Crystal & Symmetry & Case & Functional & Result \\
\hline
Ga$_2$AlB$_3$N$_2$P$_4$ & Cm & under biaxial strain of -0.75% in the (001) plane & PET-OMAD-S (machine-learned potential) & strain energy 1.181 meV/atom; average in-plane stress (tensile positive) -1.936 GPa \\
KMg4SbBi2 & P4/mmm & - & TM & cell volume per atom 30.2 A^3/atom \\